The reaction MoO2Cl2 → MoO2Cl2* (in which the surface's O-Si bond parts) at a full inhibitor layer of butanethiol (bound by BuSH → C4H9S* + H*; 0.7 per nm²) on a-SiO2 in the dried state (surface concentration of free OH: 1.4/nm²) with Si sites that are strained and exposed (cell footprint 1.45 nm², gas pressure set to 10 Pa) was studied in transition-state theory on ωB97M-V//r2SCAN+rVV10 (remark: not checked against measurements; an unconfirmed saddle; one patch of a glass that a learned potential made; the slab has a lower form; with estimated vibrations), where its k_B T² d ln k/dT for the reaction from the adsorbed state at 400 °C equals 0.23 eV, its log10(k/s⁻¹) from the adsorbed state at 400 °C equals 10.1, its log10 of the back-reaction rate constant in s⁻¹ at 400 °C equals 6.0 and its log10 of forward reaction events per site per second at 400 °C, disregarding the reverse reaction equals 2.2.
Within transition-state theory on r2SCAN+rVV10, the reaction O-H* + MoCl5 → O-MoCl4* + HCl at a full inhibitor layer of acetylacetone (enol) (bound by Hacac + OH* → C5H7O2* + H2O; 3.3 per nm²), less one molecule per cell, on a-HfO2 with an OH site density of 6.7 sites/nm² (cell footprint 1.19 nm², gas pressure set to 10 Pa) (remark: not checked against measurements; one patch of a glass that a learned potential made; with estimated vibrations) is found to have a k_B T² d ln k/dT for the reaction from the adsorbed state at 400 °C of 0.47 eV, a log10 A (s⁻¹), reaction from the adsorbed state, 400 °C of 12.0, a log10(k/s⁻¹) from the adsorbed state at 400 °C of 8.5, a log10 of the back-reaction rate constant in s⁻¹ at 400 °C of 6.7 and a log10 of the reactive sticking probability at 400 °C of -3.0.
Within transition-state theory on HSE06-D3(BJ)//r2SCAN+rVV10, the reaction O-H* + Ru(EtCp)2 → O-Ru(EtCp)* + EtCpH (Ru(EtCp)2 = bis(ethylcyclopentadienyl)ruthenium) at a full inhibitor layer of aniline (bound by aniline + OH* → C6H6N* + H2O; 3.9 per nm²), less one molecule per cell, on a-Ta2O5 with an OH site density of 4.7 sites/nm² (cell footprint 1.27 nm², gas pressure set to 10 Pa) (remark: not checked against measurements; crowded by its periodic images; from a constrained structure, not a true saddle; one patch of a glass that a learned potential made; the slab has a lower form; with estimated vibrations) is found to have a k_B T² d ln k/dT for the reaction from the adsorbed state at 250 °C of 1.28 eV, a log10(k/s⁻¹) from the adsorbed state at 250 °C of -0.3 and a log10 of forward reaction events per site per second at 250 °C, disregarding the reverse reaction of -8.5.
The reaction MoO2Br2 → MoO2Br* + Br* at a full inhibitor layer of bis(dimethylamino)dimethylsilane (bound by SiMe2(NMe2)2 → SiC4H12N* + C2H6N*; 1.1 per nm²), less one molecule per cell, on pristine TiN(100) (cell footprint 1.78 nm², gas pressure set to 10 Pa) was studied in transition-state theory on rev-vdW-DF2//r2SCAN+rVV10 (remark: not checked against measurements; its electronic state is in doubt; with estimated vibrations), where its k_B T² d ln k/dT for the reaction from the adsorbed state at 400 °C equals 0.74 eV, its log10(k/s⁻¹) from the adsorbed state at 400 °C equals 7.6, its log10 of the back-reaction rate constant in s⁻¹ at 400 °C equals 11.1 and its log10 of forward reaction events per site per second at 400 °C, disregarding the reverse reaction equals 4.1.
The reaction O-H* + SiMe3(NMe2) → O-SiMe3* + HNMe2 (SiMe3(NMe2) = (dimethylamino)trimethylsilane) on 4H-SiC(0001) with 1 ML of OH (one atop each surface Si) (cell footprint 0.98 nm², gas pressure set to 10 Pa) was studied in transition-state theory on r2SCAN+rVV10 (remark: this method missed its lab check on sticking probabilities; a higher saddle may lie on the way; on the hexagonally stacked one of this polytype's two terraces), where its k_B T² d ln k/dT for the reaction from the adsorbed state at 250 °C equals 1.70 eV, its log10 A (s⁻¹), reaction from the adsorbed state, 250 °C equals 8.6, its log10(k/s⁻¹) from the adsorbed state at 250 °C equals -7.8, its log10 of the back-reaction rate constant in s⁻¹ at 250 °C equals -8.5 and its log10 of the reactive sticking probability at 250 °C equals -20.5.
The reaction Hf(OtBu)4 → C16H35HfO4* + H* (by C-H scission; Hf(OtBu)4 = tetrakis(tert-butoxo)hafnium) at a full inhibitor layer of bis(dimethylamino)dimethylsilane (bound by SiMe2(NMe2)2 → SiC4H12N* + C2H6N*; 1.3 per nm²), less one molecule per cell, on bare tungsten(110) (cell footprint 1.48 nm², gas pressure set to 10 Pa) was studied in transition-state theory on optB88-vdW//r2SCAN+rVV10 (remark: not checked against measurements; crowded by its periodic images; with estimated vibrations), where its k_B T² d ln k/dT for the reaction from the adsorbed state at 250 °C equals 0.87 eV and its log10(k/s⁻¹) from the adsorbed state at 250 °C equals 4.7.
The reaction Ru(tmm)(CO)3 → Ru(tmm)(CO)2* + CO* (Ru(tmm)(CO)3 = tricarbonyl(trimethylenemethane)ruthenium) at a full inhibitor layer of hexanethiol (bound by HexSH → C6H13S* + ½ H2; 5.7 per nm²), less one molecule per cell, on bare ruthenium(0001) (cell footprint 1.57 nm², gas pressure set to 10 Pa) was studied in transition-state theory on optB88-vdW//r2SCAN+rVV10 (remark: not checked against measurements; from a constrained structure, not a true saddle; the inhibitors move aside, over an unknown barrier; the top may be a constrained point on the way into the layer; with estimated vibrations), where its k_B T² d ln k/dT for the reaction from the adsorbed state at 250 °C equals 1.34 eV, its log10(k/s⁻¹) from the adsorbed state at 250 °C equals 0.0, its log10 of the back-reaction rate constant in s⁻¹ at 250 °C equals -0.1 and its log10 of the reactive sticking probability at 250 °C equals -11.3.
The reaction benzotriazole → C6H4N3* + H* (by C-H scission) on bare molybdenum(110) (cell footprint 1.12 nm², gas pressure set to 10 Pa) was studied in transition-state theory on rev-vdW-DF2//r2SCAN+rVV10 (remark: this method missed its lab check on sticking probabilities; with estimated vibrations), where its k_B T² d ln k/dT for the reaction from the adsorbed state at 250 °C equals 0.64 eV, its log10(k/s⁻¹) from the adsorbed state at 250 °C equals 7.1, its log10 of the back-reaction rate constant in s⁻¹ at 250 °C equals 4.4 and its log10 of the reactive sticking probability at 250 °C equals 0.0.